[r2SCAN+rVV10] pyridine adsorbed on bare C54-TiSi2(001), coverage 0.64 per nm², intact (remark: the thin slab distorts; the surface is metastable, as it has a lower form): largest-magnitude change in C-H bond length on adsorption (signed) = 0.017 angstrom